First-principles data

compound & space group & case & functional & remark & result \\
\hline
gas-phase conversion of SiF₄ to SiF₃OCHO via protonolysis by HCOOH with release of HF & - & - & PBE0-D3(BJ)//ωB97X-D3(BJ) & the same calculation in ωB97M-V missed its lab check on activation energies; the saddle lies below the separated products & activation enthalpy at 298 K (from separated reactants, singlet path) 40.9 kJ/mol \\
beta-silicon nitride & - & bromine dopant on a nitrogen site (BrN), Wyckoff 2c, CN = 3 (Si), d_avg = 1.73 Å & DFT (r2SCAN) & - & unpaired electrons (charge +2) 0.0; unpaired electrons (charge +1) 1; unpaired electrons (charge 0) 0.0; local moment on the Br atom (charge +1, in its PAW sphere) 0.00 μB \\
F_Ir substitutional defect in the outermost plane of the stepped Ir(211) facet & - & off-site relaxation of F & r²SCAN+rVV10 on rescaled rev-vdW-DF2 geometries & the same calculation in rev-vdW-DF2 missed its lab check on pure metals; metastable, as the impurity lies lower away from the site & substitution energy (F taken from gaseous HF minus ½ H2, Ir returned to solid Ir) 0.14 eV; segregation energy (from the like site 4.6 Å deep, negative if this site is favored) -4.22 eV \\
wurtzite GaN containing 8.33 at.% scandium relative to total cations & - & uniform switching path through layered-hexagonal, (0001) film, ε_biax = -2%, one quasirandom Ga₄₄Sc₄N₄₈ cell & HSE06 on r²SCAN+rVV10 geometries & - & theoretical band gap (at the transition state) 3.36 eV \\
gaseous OsO3 & - & name: osmium trioxide & ωB97X-D3(BJ) & - & Hirshfeld charge on the Os atom 0.70 e; Hirshfeld charge on each O atom -0.23 e \\
gaseous GeF3(OH) & - & name: trifluoro(hydroxy)germane & ωB97X-D3(BJ) & - & zero-point energy 0.573 eV; lowest harmonic wavenumber 105 cm-1; highest harmonic wavenumber 3887 cm-1 \\
amorphous In-Ga-Zn oxide (In:Ga:Zn = 1:3:6) & - & O atom (bonded to 2 In, 1 Ga and 1 Zn; 2.57 Å from the defect) at an O vacancy holding one H (charge +1; as H on metal; the missing O was bonded to 2 In, 1 Ga and 1 Zn; nearest metals In at 1.8 Å, Zn at 2.2 Å, Ga at 2.2 Å, In at 2.5 Å and Zn at 3.4 Å) & LAK on r²SCAN geometries & such values missed their lab check; a learned potential made the glass; includes a lasting rearrangement of the glass & quadrupole coupling C_Q of ¹⁷O -2.75 MHz \\
diamond cubic silicon & - & substitutional tungsten impurity (WSi), charge 0, spin 1, about Td symmetry, nucleus: W with 4 Si at 2.44 to 2.45 Å, part of the defect and with the most spin & DD-PBE0 on HSE06 geometries & transition-metal guests' couplings missed their lab check; the orbital term is left out, and may be large; the isotropic part lacks core polarization & axial ¹⁸³W hyperfine coupling b (A∥ = a + 2b) 0.00 MHz \\
gas-phase dissociation Ge(CH2Ph)Cl3 → GeCl3 + CH2Ph & - & - & B2GP-PLYP-D3(BJ)//ωB97X-D3(BJ) & not checked against measurements; spin-contaminated & bond dissociation energy at 0 K 3.05 eV \\
gas-phase reaction MoOCl4 + SiF(OH)(OSiH3)2 → Mo(OSiF(OSiH3)2)(OH)Cl4 & - & second reactant: a molecular model of a silanol beside a fluoride; surface modeled: silica & transition-state theory with Eckart tunneling on r²SCAN-D4//ωB97X-D3(BJ) (ωB97X-V for some structures) & not checked against measurements & log10 of the rate constant in cm³ molecule⁻¹ s⁻¹ (100 °C, high-pressure limit) -26.5; log10 of the rate constant in cm³ molecule⁻¹ s⁻¹ (200 °C, high-pressure limit) -24.5; log10 of the rate constant in cm³ molecule⁻¹ s⁻¹ (300 °C, high-pressure limit) -23.2; log10 of the rate constant in cm³ molecule⁻¹ s⁻¹ (400 °C, high-pressure limit) -22.2 \\
Si-N bond-breaking reaction in wet etching of silicon nitride by aqueous HF plus H₃O⁺ (cluster model Si(NH₂)₂(OH)-NHSiH₃) & - & 3 additional explicit water molecules, 1 M preassociated etchant, associative pathway & DLPNO-CCSD(T)/CBS//B3LYP-D4 plus ωB97M-V/SMD solvation & this method missed its lab check; in ωB97M-V/SMD it lies below a neighboring minimum, so is no barrier from that side & Gibbs energy of the second transition state relative to the separated reactants (2 H transfers, 25 °C) -58.0 kJ/mol \\
ferroelectric orthorhombic hafnium oxide & - & oxygen interstitial (Oᵢ), charge +1, spin 1/2, about C1 symmetry, nucleus: O with 3 Hf at 2.04 to 2.17 Å, 2.43 Å from the atom with the most spin & hybrid DFT (HSE06) & this charge is never the stable one; the electron may be partly the host's own & net p spin on the atom (in its PAW sphere) 0.040 electrons \\
5-layer stack of WSe2 in AbA BcB CbC BaB AbA stacking & - & site order: bottom to top, uppercase = anion & optB86b-vdW & not checked against measurements & lattice constant (fixed at the lone layer's) 3.297 Å; interlayer binding energy (per interface) 25.13 meV/Å²; electrostatic potential step (vacuum above minus below) -101.6 mV; out-of-plane 2D polarization (positive upward) -0.900 pC/m \\
titanium–nickel neutral-atom pair in isolation & - & most stable electronic state found, E = 0 for the dissociated atoms & scalar-relativistic PBE0 & not checked against measurements & interaction energy (0.5 Å apart) 1084.2 eV; interaction energy (0.6 Å apart) 549.7 eV; interaction energy (0.7 Å apart) 297.8 eV; interaction energy (0.8 Å apart) 171.4 eV; interaction energy (0.9 Å apart) 101.9 eV; interaction energy (1 Å apart) 60.36 eV \\
bromine–iridium neutral-atom pair in isolation & - & most stable electronic state found, E = 0 for the dissociated atoms & scalar-relativistic ωB97M-V & not checked against measurements; lacks spin-orbit coupling, which matters here & interaction energy (1.1 Å apart) 134.5 eV; interaction energy (1.2 Å apart) 83.42 eV; interaction energy (1.3 Å apart) 51.49 eV; interaction energy (1.4 Å apart) 31.23 eV; interaction energy (1.5 Å apart) 18.25 eV; interaction energy (1.6 Å apart) 9.934 eV \\
SiMe3Cl adsorbed on TiN(111), with a full layer of O in the places of the next N, and H on one O in three & - & undissociated, 1.08 molecules/nm² & r²SCAN+rVV10 & an idealized termination & net Bader charge on the adsorbate 0.03 e; work function change on adsorption -0.29 eV \\
amorphous Al2O3 & - & reaction Al-O + H2O → Al-OH + H-O of one molecule with one Al-O bond, at one 1.78 Å bond picked as typical, with the attacked Al bonded to 5 O, and the leaving O to 3 Al at angles of 129° and 136° to the bond & PBE0-D3(BJ) on r²SCAN+rVV10 geometries & a learned potential made the glass; the attacked bond doesn't fully break & theoretical gap of the cell at Γ (in the product) 6.28 eV \\
amorphous Ga-Zn oxide (Ga:Zn = 5:1) & - & H atom (neighbours Zn at 1.68 Å (which has 3 O), Ga at 1.72 Å (4 O); nearest O at 2.44 and 2.45 Å) at interstitial H (charge -1; as H on metal; nearest metals Zn at 1.7 Å, Ga at 1.7 Å, Zn at 3.1 Å, Ga at 3.2 Å and Zn at 3.2 Å) & HSE06 on r²SCAN geometries & such values missed their lab check, which had only other elements; a learned potential made the glass; usually not the lowest form at this charge; includes a lasting rearrangement of the glass & quadrupole coupling C_Q of ²H 0.081 MHz; field-gradient asymmetry η 0.19 \\
tantalum & Im3̄m & H bound to a monovacancy, H neighboring 5 Ta, incl. vacancy formation, μ_H from H₂(g) & r²SCAN+rVV10 on rescaled r²SCAN geometries & not checked against measurements & solution energy (without zero-point energy) 2.37 eV; solution energy (with zero-point energy from r2SCAN) 2.38 eV \\
CCCC adsorbed at the Ni-terminated (100) face of δ-Ni₂Si, with axes b < a < c & - & - & rev-vdW-DF2 & - & shortest bond from adsorbate C to surface Ni 1.86 Å; shortest bond from adsorbate C to surface Si 2.04 Å; longest C-C bond length within the adsorbate 1.35 Å \\
amorphous SiO₂ with 4.1 OH/nm² & - & bis(cyclopentadienyl)dihydridomolybdenum adsorbed on a full inhibitor layer of bis(dimethylamino)dimethylsilane (bound by SiMe2(NMe2)2 + H* → SiC4H12N* + C2H7N; 2.1 per nm²), supercell area of 1.45 nm² & transition-state theory on rev-vdW-DF2//r²SCAN+rVV10 & not checked against measurements; one patch of a glass that a learned potential made; the slab has a lower form; with estimated vibrations & Arrhenius activation energy of molecular desorption (250 °C) 0.65 eV; log10 of the rate constant of molecular desorption in s⁻¹ (150 °C) 9.2; log10 of the rate constant of molecular desorption in s⁻¹ (250 °C) 10.8; log10 of the rate constant of molecular desorption in s⁻¹ (350 °C) 11.7 \\
the reaction MoCl4* + SiH3* → MoCl3* + SiH3Cl* on Mo(111) & - & - & optB88-vdW//rev-vdW-DF2 & this method puts whole depositions too far uphill & reaction energy (each species adsorbed separately) -0.10 eV \\
gas-phase dissociation SeMe(SH)⁺ → Se(SH)⁺ + CH3 & - & - & ωB97M-V//ωB97X-D3(BJ) & not checked against measurements; a ground state's spin is unsure & dissociation energy at 0 K 3.21 eV \\
gas-phase bond fission of CF₃CF₂CH₃ yielding CF₃CF₂CH₂ + H & - & parent molecule: 1,1,1,2,2-pentafluoropropane & r²SCAN-D4//ωB97X-D3(BJ) & not checked against measurements & bond dissociation energy at 0 K 4.25 eV \\